Calculated properties

Compound & Symmetry & Case & Theory & Remark & Result \\
\hline
monoclinic ZrO2 & P21/c & Ga on Zr's site next to a vacancy of O, charge +2, spin 1/2, on the O site with 3 Zr at a mean 2.09 Å, about C1 symmetry & r2SCAN on HSE06 geometries & - & total spin population on the Ga atoms -0.01 electrons; total spin population on the O atoms 1.03 electrons; total spin population on the Zr atoms -0.02 electrons \\
Co & Fm$\bar{3}$m & Ag solute atom at the (111) surface, unreconstructed vicinal (332) surface, close-packed B-type steps (triangular microfacet), terrace width 11.3 Å, Ag adatom in an fcc hollow site on the terrace, one per 7.3 Å of step length & PBEsol & - & local magnetic moment on Ag 0.0 μ_B \\
α-cristobalite SiO2(101) with 4.9 single silanols per nm² & - & reaction Hf-O-H* + SiCl4 → Hf-O-SiCl3* + HCl (next cycle's ligand exchange; following O-H* + HfCl4 → O-HfCl3* + HCl and then O-HfCl3* + H2O → O-HfCl2(OH)* + HCl and then O-HfCl2(OH)* + H2O → O-HfCl(OH)2* + HCl and then O-HfCl(OH)2* + H2O → O-Hf(OH)3* + HCl; the grafted Hf is bonded to one O and one OH of the surface), 1.63 nm² cell & transition-state theory on RPBE//r2SCAN+rVV10 & r2SCAN+rVV10 missed its lab check on barriers; this method's largest rise lies between other states & log10 of the number of barrier crossings per second per free site from the gas at 1 Torr, 100 °C -10.1; log10 of the number of barrier crossings per second per free site from the gas at 1 Torr, 200 °C -7.8; log10 of the number of barrier crossings per second per free site from the gas at 1 Torr, 300 °C -6.3; log10 of the number of barrier crossings per second per free site from the gas at 1 Torr, 400 °C -5.2 \\
H-covered AlN(0001)-2×2 with N adatoms & - & reaction CH3(g) + H* → CH4(g) (abstraction by a radical) at a surface N adatom, 1.00 nm² cell & RPBE//r2SCAN+rVV10 & not checked against measurements & energy change on going from the separated reactants to the separated products 0.25 eV; energy of reaction from isolated reactants to adsorbed products, before any product desorbs 0.27 eV; desorption energy of the gas-phase product -0.02 eV \\
bilayer of α-In2Se3-type In2S3 (fourfold side up) on α-In2Se3-type In2S3 (fourfold side down) midway between AbBcA BaCcB and AbBcA CbAaC stacking & - & 1 GPa out-of-plane compression, bottom-to-top site notation, anions capitalized & LDA & not checked against measurements; a layer's own planes slip at some shifts, so it may keep its form only by symmetry & energy (enthalpy) relative to AbBcA BaCcB stacking 34.66 meV per unit cell; interlayer gap Δz between the interfacial atomic planes 2.764 Å \\
gaseous BMe2(tBu) & - & name: (tert-butyl)dimethylborane & binary-encounter-Bethe (BEB) theory on G0W0 levels//ωB97X-D3(BJ) & not checked against measurements & σ$_{ion}$ (total, electron impact, 100 eV) 19.8 Å²; σ$_{ion}$ (total, electron impact, 200 eV) 15.5 Å²; σ$_{ion}$ (total, electron impact, 500 eV) 8.93 Å²; σ$_{ion}$ (total, electron impact, 1000 eV) 5.38 Å² \\
amorphous phase of In-Ga-Zn-O with 1:3:2 cation stoichiometry & - & Zn atom (bonded to 4 O; 2.81 Å from the defect) at an O vacancy with one H 2.6 Å away (charge -1; as H on metal; the missing O was bonded to 1 Ga and 3 Zn; the metals nearest to the vacant site are Ga at 1.5 Å, Zn at 1.7 Å, Zn at 1.8 Å, Zn at 3.0 Å and Ga at 3.3 Å) & LAK on r2SCAN geometries & such values missed their lab check; a learned potential made the glass; metals trap two of the electrons, and in HSE06 such forms are almost never as stable as charge +1 & electric quadrupole interaction constant C_Q(⁶⁷Zn) 40.2 MHz \\
perovskite PbTiO3 with 4 Zr for Ti in 8 formula units & - & one quasi-random cell, stress-free, space group Cc, pseudocubic axes a ≤ b ≤ c, single domain at 0 K and fixed strain & LDA & the same calculation in r2SCAN+rVV10 missed its lab check; the cell is polar, so this may be a frozen ferroelectric's response & mean static dielectric constant ε$_{0}$ 97.2; zero-frequency relative permittivity along a 124; total (electronic + ionic) dielectric constant along b 83.9; total (ionic + electronic) dielectric constant in the c direction 83.9 \\
interstitial C near the interface of Al2O3 on 4H-SiC(0001) & - & 0.7 Å into the amorphous Al2O3 from interface 1, the Si face, (0001), of 4H-SiC against Al2O3, bonded to 1 C + 3 Si at charge +2, bonded to 4 Si at charge -2 & r²SCAN & one site in one model; includes a wider rearrangement of the stack; the defect moves or rebonds away from this site; not converged with the cell's size; the same calculation in HSE06 missed its lab check & Hubbard U of the defect level, U_eff, with q = -1 as the middle charge state -0.82 eV \\
the reaction CH3OH* → CH2OH* + H* on Sc/Si-terminated ScSi(010) (axes c < a < b) & - & - & harmonic transition-state theory on rev-vdW-DF2 & this method missed its lab check on barriers & log10 of the forward rate coefficient in s⁻¹ at 200 °C 1.6; log10 of the forward rate coefficient in s⁻¹ at 300 °C 3.4; log10 of the forward rate coefficient in s⁻¹ at 400 °C 4.6; log10 k$_{b}$ (s⁻¹ per site, unit coverages) at 300 °C 2.3; log10 of the reaction probability per gas-surface collision at 300 °C -4.6 \\
wurtzite GaN & - & defect pair of iron on the gallium site and interstitial nitrogen (Fe$_{\mathrm{Ga}}$–N$_{\mathrm{i}}$), charge -1, spin 3/2, about Cs symmetry, nucleus: N with 3 Ga at 1.91 Å and 1 Fe at 2.10 Å, 2.1 Å from the atom with the most spin & r2SCAN on HSE06 geometries & in a test radical the isotropic part was over 25% off the all-electron value & isotropic ¹⁴N hfcc 8.02 MHz; axial part b of the ¹⁴N hyperfine interaction (A∥ = a$_{iso}$ + 2b) 1.02 MHz \\
surface reaction CH$_{3}$CH$_{2}$I(ads) → C$_{2}$H$_{5}$(ads) + I(ads) on Ru(0001) precovered with 1.9 ethylcyclopentadienyl groups per nm² & - & 1.59 nm² of surface per periodic cell & harmonic transition-state theory on rev-vdW-DF2 & this method missed its lab check on clean surfaces' barriers; any barrier to entering the layer is left out; further bonds break past the saddle & log10 γ (reaction probability per gas-phase collision with the surface, no blocking by the layer, 300 °C) 0.0 \\
Hf(NMe2)4 on the clean Ag(111) surface & - & molecularly adsorbed at 0.87 per nm² & vdW-DF2 & the same calculation in r2SCAN+rVV10 missed its lab check & adsorption energy (negative if bound) -0.75 eV \\
bare Cu(111) & - & Ge atom (bonded to 2 Cl, and to 3 Cu of the surface) of intact adsorbed GeCl2, coverage 1.14 per nm² & r2SCAN+rVV10 & at best metastable, as a reacted form is lower & distance from Ge to its nearest bonded Cl neighbour 2.38 Å; d$_{max}$(Ge–Cl) 2.39 Å; shortest adsorbate–surface Ge–Cu distance 2.39 Å; d$_{max}$(Ge–Cu) to the surface 2.83 Å; vertical offset Δz from the highest non-H atom of the pre-adsorption surface 2.2 Å \\
NbP & I4$_{1}$md & freestanding 0.66-nm-thick (112)-oriented thin film, thickness: 6 atomic layers, non-equivalent faces, top termination: Nb, top-side adsorbate: O (ordered, 3.4 atoms/nm²), T = 300 K, J ∥ [11$\bar{1}$] & RPBE on rescaled r2SCAN geometries & not checked against measurements & ballistic conductance per width G/W at -0.2 eV relative to the Fermi level 1.94 G₀/nm; ballistic conductance per width G/W at -0.1 eV relative to the Fermi level 1.95 G₀/nm; ballistic conductance per width G/W at +0.1 eV relative to the Fermi level 2.20 G₀/nm; ballistic conductance per width G/W at +0.2 eV relative to the Fermi level 2.39 G₀/nm \\
OH-covered monoclinic HfO$_{2}$($\bar{1}$11) (2.3 terminal OH nm⁻², 2.3 bridging OH nm⁻²) & - & band of the skeletal bend at Mo bonded to three Cl and three O (mixed with the skeletal bend at Hf bonded to Cl and six O; one mode per cell) at the reacting site after the step O-H* + MoOCl4 → O-MoOCl3* + HCl, cell covering 1.3 square nanometres & r2SCAN+rVV10 & not checked against measurements; other bonds also changed, which the equation doesn't show; the product may have lower forms & IR intensity per cell with the field normal to the surface 0.3 km/mol \\
surface reaction SiCl$_{2}$F* → SiCl$_{2}$* + F* over ZrSi$_{2}$(021), Si-terminated, axes c < a < b & - & - & optB88-vdW//rev-vdW-DF2 & the same calculation in rev-vdW-DF2 missed its lab check & activation energy (E$_{a}$) relative to the adsorbed reactant state 0.93 eV \\
bare Au(111) surface & - & ordered monolayer of the phosphonic acid C12H24F3O3P (R-PO(OH)2 → RPO3H* + ½ H2, R = 12,12,12-trifluorododecyl), surface density 3.92 molecules per nm², 2 in each cell & rev-vdW-DF2 & this kind of calculation missed its lab check; such changes were mostly too negative; without the herringbone reconstruction & overlayer-induced change in work function ΔW 0.49 eV \\
reaction Pt(CH2CHCH2)2* → Pt(CH2CHCH2)* + CH2CHCH2* on Si-terminated PtSi(011) (axes b < a < c) precovered with 5.7 I per nm² & - & 1.58 nm² of surface per periodic cell & optB88-vdW//rev-vdW-DF2 & the same calculation in rev-vdW-DF2 missed its lab check on clean surfaces' barriers; the layer rearranges into a higher form than its reference, and a lower one may exist & energy of the activated complex relative to the reactant in the gas phase -0.51 eV; transition-state destabilization relative to the clean surface, both energies referenced to the gas (positive = less stable) 2.91 eV \\
CHCHN adsorbed on the Al-terminated Ni$_{2}$Al$_{3}$(10$\bar{1}$1) surface & - & - & rev-vdW-DF2 & - & shortest C–Al bond length between adsorbate and surface 2.00 Å; shortest N–Al bond length between adsorbate and surface 1.86 Å; max. C-H bond length (adsorbate) 1.11 Å; adsorbate C–C bond length 1.39 Å; length of the C–N bond in the adsorbed state 1.35 Å \\
NbAl$_{3}$ & I4/mmm & boron trapped by the aluminum vacancy, symmetry-distinct Al site of lowest energy, 4 B–Nb and 8 B–Al contacts & r²SCAN & rough, from a coarse k-mesh & relaxation volume ΔV$_{rel}$ -8.7 Å^3 \\
β-Si$_{3}$N$_{4}$(0001) with surface densities of 6.0 nm⁻² for NH$_{2}$ and 6.0 nm⁻² for NH & - & band of the N-H stretch of NH bonded to two Si (one mode per cell) at the reacting site after the step N-H* + HfI4 → N-HfI3* + HI, cell covering 1.5 square nanometres & r2SCAN+rVV10 & such values missed their lab check in r2SCAN+rVV10; the product may have lower forms & harmonic vibrational frequency 3519 1/cm; anharmonic frequency (Morse estimate) 3359 1/cm; harmonic wavenumber after deuteration (H → D) 2571 1/cm \\
amorphous Ga-Zn oxide (Ga:Zn = 1:2) & - & O atom (neighbours Zn at 1.91 Å (which has 4 O), Zn at 1.93 Å (4 O), Zn at 2.02 Å (4 O), Zn at 2.03 Å (4 O)), defect-free, quenched sample 7, 1 eV broadening, energy scale calibrated to ZnO's measured peak & r2SCAN with a full core hole & such values missed their lab check; a learned potential made the glass & rising-edge energy at 0.25 Mb in the O K-edge absorption spectrum 532.34 eV; O K-edge XAS centroid (528–548 eV) 538.68 eV; photon energy at the only peak of the oxygen K-edge X-ray absorption spectrum 536.4 eV \\
Si vacancy close to the SiO$_{2}$/strained Si$_{0.5}$Ge$_{0.5}$(001) interface (in-plane lattice constant of Si) & - & 2.2 Å from interface 1 on the Si$_{0.5}$Ge$_{0.5}$ side, at a site with 2 Ge and 2 Si nearest neighbours & r²SCAN & one site in one model; shallow levels aren't counted & thermodynamically stable charge state for E$_{F}$ at the Si$_{0.5}$Ge$_{0.5}$ valence band maximum 0.00 e; equilibrium charge state with E$_{F}$ at the conduction band edge of Si$_{0.5}$Ge$_{0.5}$ -1 e \\
a-GaZnO (Ga:Zn = 5:1) & - & O atom (bonded to 2 Ga and 2 Zn at 1.85 to 2.13 Å), defect-free quenched configuration #6 & HSE06 on r2SCAN geometries & such values missed their lab check; a learned potential made the glass & ¹⁷O quadrupole coupling constant (C_Q) 3.78 MHz \\
a-InZnO (In:Zn = 2:1) & - & O atom (bonded to 4 In; 2.43 Å from the defect) at interstitial H (charge -1; as a hydroxyl; nearest metals Zn at 2.5 Å, In at 2.6 Å, In at 2.6 Å, Zn at 2.7 Å and In at 2.9 Å) & HSE06 on r2SCAN geometries & such values missed their lab check; a learned potential made the glass; it may ionize in a larger cell; metals trap two of the electrons, and in HSE06 such forms are almost never as stable as charge +1; includes a lasting rearrangement of the glass; the sign means little, as η is near 1 & ¹⁷O quadrupole coupling constant (C_Q) -1.88 MHz \\
hydroxylated hexagonal La$_{2}$O$_{3}$(0001) with a surface OH concentration of 10.0 × 10¹⁴ cm⁻² & - & reaction O-H* + InMe3 → O-InMe2* + CH4 (first ligand exchange), cell cross-section 1.20 nm² parallel to the surface & r2SCAN+rVV10 & other bonds change too & difference in zero-point energy between the separated products and the separated reactants (products minus reactants) 0.02 eV \\
NiCl on the Ni/Si-terminated (111) surface of NiSi at an initial N(CH$_{3}$)$_{2}$ coverage of 3.5 nm⁻² & - & 1.16 nm² of surface per periodic cell & optB88-vdW//rev-vdW-DF2 & the same calculation in rev-vdW-DF2 missed its lab check on clean surfaces & formation energy relative to Ni(s), HCl(g) and H$_{2}$(g) -1.63 eV; change in adsorption energy relative to the clean surface (positive = weaker binding) 0.28 eV \\
a 4-atom Ti cluster on monolayer WS2 & - & lowest form found, unreacted with the surface & rev-vdW-DF2 & the same calculation in r2SCAN+rVV10 missed its lab check; the intact adatom is only metastable; rests on an intact structure that is metastable against reacting with the surface & energy to remove one atom from the cluster as an isolated adatom 1.13 eV \\
bare zinc-blende ZnS(110) & - & Cl atom (in Cl3Si; bonded to Si, and to Zn of the surface) of reacted SiCl4 (split into Cl3Si (on S and Zn) and Cl (on Zn)), coverage 0.82 per nm² & HSE06 ΔSCF on r2SCAN+rVV10 geometries & its lab check passed, but had no case like this; other products may be lower & BE(Cl 2p3/2) relative to E$_{vac}$ of the surface prior to adsorption (single-line experimental calibration) 205.22 eV \\
Cl-terminated Si$_{0.5}$Ge$_{0.5}$(100)-(2×1) (one Cl per dimer atom) & - & C atom (in C2H6, which has no bond to the surface; bonded to 3 H and C; one of 2 alike) of reacted InMe3 (split into CH3ClIn (with Cl from the slab, on Si) and C2H6 (with no bond to the surface)), at a coverage of 0.82/nm² & HSE06 ΔSCF on r2SCAN+rVV10 geometries & its lab check passed, but had no case like this; one random arrangement of the alloy; other products may be lower & BE(C 1s) relative to E$_{vac}$ of the surface prior to adsorption (single-line experimental calibration) 289.71 eV \\
AlSb & F$\bar{4}$3m & primary Sb recoil, struck atom bonded to 4 Al, 14.3 eV transferred, single event, 144 atoms per cell, 0 K, initial momentum along [1 0.08 0.09], 55° off the direction to a bonded atom, Al lying 4.9 Å downrange at a lateral offset of 1.6 Å & HSE06 on r2SCAN geometries & not checked against measurements & E$_{stored}$ (relaxed defect configuration) 7.18 eV \\